r2SCAN with semicore states predicts that an O atom (bonded to 1 Ga and 2 Zn at 1.85 to 1.92 Å) (the lower in coupling of 2 such) in a-InGaZnO (In:Ga:Zn = 1:3:6) (sample 6, generated by quenching, no defect introduced) (remark: such values missed their lab check; a learned potential made the glass) has a ¹⁷O quadrupole coupling constant (C_Q) of 5.36 MHz.

LAK on r2SCAN geometries gives an In atom (bonded to 5 O at 2.07 to 2.25 Å) in a-InGaZnO (In:Ga:Zn = 2:1:3) (sample 5, generated by quenching, no defect introduced) (remark: such values missed their lab check, which had only other elements; a learned potential made the glass) a ¹¹⁵In NMR quadrupolar coupling parameter C_Q of 228 MHz.